NH2/NH-terminated β-Si3N4(10-10) (4.5/4.5 per nm²) after swapping 4.5 NH2 per nm² for F, reaction NH2(surface) + HF(g) → F(surface) + NH3(g), 1.32 nm² cell | RPBE//r2SCAN+rVV10 (remark: not checked against measurements) | ΔEr averaged over coverage from 0 to this value -1.09 eV | avg. reaction energy, initial coverage 3.0 nm⁻², final coverage as stated -0.98 eV
Ge(111), with one H on each top Ge atom, after adsorbing 9.6 H per nm², reaction 1/2 H2(g) → H(surface), 1.25 nm² cell | rev-vdW-DF2//r2SCAN+rVV10 (remark: r2SCAN+rVV10 missed its lab check on metals; a rebuilt layer, which a real surface needn't reach) | ΔEr averaged over coverage from 0 to this value 0.23 eV | avg. reaction energy, initial coverage 6.4 nm⁻², final coverage as stated 0.22 eV
initially clean anatase TiO2(001) after adsorption of 3.1 HF/nm², reaction HF(g) → HF(surface, split or whole), 1.28 nm² cell | rev-vdW-DF2//r2SCAN+rVV10 (remark: not checked against measurements; a rebuilt layer, which a real surface needn't reach; the starting surface has a lower form) | ΔEr averaged over coverage from 0 to this value -2.01 eV | avg. reaction energy, initial coverage 1.6 nm⁻², final coverage as stated -1.66 eV
ZrN(100) slab, initially bare, with O surface coverage of 14.3 atoms per square nanometre, reaction O(g) → O(surface), 0.84 nm² cell | rev-vdW-DF2//r2SCAN+rVV10 (remark: not checked against measurements; a rebuilt layer, which a real surface needn't reach; the slab may be too thin) | ΔEr averaged over coverage from 0 to this value -6.66 eV
silicon (111) surface, fully fluorine-terminated with one F per top Si atom, after adsorbing 5.2 F per nm², reaction 1/2 F2(g) → F(surface), 1.15 nm² cell | r2SCAN+rVV10 (remark: this method missed its lab check on metals; a rebuilt layer, which a real surface needn't reach) | ΔEr averaged over coverage from 0 to this value -3.92 eV | avg. reaction energy, initial coverage 3.5 nm⁻², final coverage as stated -4.12 eV
initially bare Ir(100), after adsorbing 6.8 I per nm², reaction 1/2 I2(g) → I(surface), 1.18 nm² cell | RPBE//r2SCAN+rVV10 (remark: r2SCAN+rVV10 missed its lab check) | ΔEr averaged over coverage from 0 to this value -1.19 eV | avg. reaction energy, initial coverage 3.4 nm⁻², final coverage as stated -0.71 eV
SrTiO3(001) (tetragonal, TiO2-terminated), bare before adsorption of 7.4 HCl per nm², reaction HCl(g) → HCl(surface, split or whole), 1.21 nm² cell | rev-vdW-DF2//r2SCAN+rVV10 (remark: not checked against measurements; a rebuilt layer, which a real surface needn't reach) | ΔEr averaged over coverage from 0 to this value -1.36 eV | avg. reaction energy, initial coverage 5.0 nm⁻², final coverage as stated -1.00 eV
4H-SiC(000-1)–H (one H per topmost C) after I substitution at 6.1 sites per nm², reaction H(surface) + 1/2 I2(g) → I(surface) + 1/2 H2(g), 0.98 nm² cell | rev-vdW-DF2//r2SCAN+rVV10 (remark: r2SCAN+rVV10 missed its lab check on metals; on the hexagonally stacked one of this polytype's two terraces) | ΔEr averaged over coverage from 0 to this value 0.66 eV